First-principles data

At the HSE06 level, an interstitial molybdenum atom (Mo_i) in monoclinic HfO2 (charge -3, spin 1/2, about C1 symmetry, nucleus: Hf with 7 O at 2.04 to 2.25 Å, 4.4 Å from the atom with the most spin) (remark: hardly checked against measurements for such a metal; this charge is never the stable one; the orbital term is left out, and may be large; the isotropic part lacks core polarization) shows a hafnium-177 hyperfine interaction tensor eigenvalue closest to zero of 11.0 MHz, a principal component of A(¹⁷⁷Hf) with the second-largest magnitude of 11.3 MHz and a ¹⁷⁷Hf A-tensor eigenvalue of largest magnitude of 13.1 MHz.